compound  symmetry  theory  theoretical minimum direct band gap [eV]
Cd3Mg3S2Se4  P3m1  DFT-LDA  1.051
SrTiN2O8  C2/c  GLLB-SC  4.008